Computed values

HSE06 ΔSCF on r²SCAN geometries run on amorphous InGaZnO4 (cooled at 3 K/ps), O atom (neighbours Ga at 1.88 Å (which has 4 O), In at 2.13 Å (6 O), In at 2.15 Å (5 O); 2.44 Å from the defect) at an O vacancy holding one H (charge +1; as H on metal; the missing O was bonded to 3 In and 1 Zn; nearest metals In at 2.1 Å, In at 2.1 Å, In at 2.5 Å, Zn at 2.7 Å and Ga at 3.1 Å) (remark: not checked against measurements; a learned potential made the glass; without the cell's charged background, about 0.2 eV higher per unit of positive charge) finished: core-level O 1s binding-energy shift (relative to its element's mean in the defect-free film) = -0.18 eV